FeCo₄Ga₃ (space group P4/mmm); GGA-PBEsol (remark: doubtful); spin polarization near EF -10.48 %
Ti₃TaMo₈ (space group Immm); r²SCAN; formation energy per atom -0.16 eV per atom
Ba₂SrV₂O₈ (space group R-3m), neutral vacancy on the O sublattice (2-fold site), 26-atom cell, from the pure elements; HSE (remark: doubtful: the cell's symmetry or starting geometry may have kept it from a lower structure); ΔEf 4.95 eV
ZrAuCu (11-20) surface (space group P-6m2), 8.9 Å film; r2SCAN+SOC (remark: doubtful: it includes the strain energy of another functional's geometry); γ_surf 1.98 J m-2
KZnP, (11-20) film, about 10 Å thick (on the ordered crystal's own axes); SCAN+rVV10; E_vac − E_CBM 2.45 eV
TiV₂WN₂ (010) surface (space group Imm2), 8.4 Å film; r²SCAN; density of states within about 0.2 eV of the Fermi energy 0.809 states/eV per atom
Mg₃SSe₂ (010) surface (space group Cc), 18.6 Å film; r2SCAN+rVV10 (remark: doubtful: it includes the strain energy of another functional's geometry); γ_surf 0.69 J m-2
LuScMn4C4 (space group F222); r²SCAN; average distance from Lu to its 10 nearest neighbors 2.655 Å